Formula & Functional & Remark & ΔrE for separately adsorbed species [eV] \\
\hline
the reaction Si(CH3)(OC(CF3)(CHC(CF3)(O)))* → SiOC(CF3)(CHC(CF3)(O))* + CH3* on Ru(0001) & RPBE//rev-vdW-DF2 & not checked against measurements & 0.56 \\
the reaction AlBr* + H* → Al* + HBr* on Mo(111) & RPBE//rev-vdW-DF2 & this method puts whole depositions too far uphill & 1.98 \\